First-principles data

compound  symmetry  case  functional  remark  result
orthorhombic Hf  Cmcm  -  DFT (PBE)  -  density of states within about 0.4 eV of the Fermi energy 0.906 states/eV per atom; direction-averaged Drude plasma frequency 4.156 eV; directionally averaged resistivity–mean free path product 13.81 10⁻¹⁶ Ω m²
RuNiAl4  R-3m  Pd substituting for Ru, 1 in 4  AM05  -  density of states within about 0.4 eV of the Fermi energy 0.469 states/eV per atom
TaNb3CN3  P4mm  -  DFT (PBEsol)  -  density of states within about 0.4 eV of the Fermi energy 0.406 states/eV per atom
hexagonal LiCdC$_{12}$  P6/mmm  -  GFN1-xTB (tight binding)  -  density of states within about 0.4 eV of the Fermi energy 0.111 states/eV per atom
trigonal TiPtS$_2$Se$_2$  P$\bar{3}$m1  Bi$_{\mathrm{S}}$ center, on 1 of 8 sublattice sites  rev-vdW-DF2  -  density of states within about 0.4 eV of the Fermi energy 0.374 states/eV per atom
hexagonal Hf$_9$W$_4$S  P6$_3$/mmc  -  DFT (PBEsol)  -  density of states within about 0.4 eV of the Fermi energy 0.827 states/eV per atom
orthorhombic Ga$_5$P$_2$Bi$_3$  Imm2  -  r2SCAN+D3(BJ)  -  density of states within about 0.4 eV of the Fermi energy 0.074 states/eV per atom
FeSi-type AuBe  -  Ag$_{\mathrm{Au}}$ center, on 1 of 16 sublattice sites  DFT (PBE)  doubtful  density of states within about 0.4 eV of the Fermi energy 0.201 states/eV per atom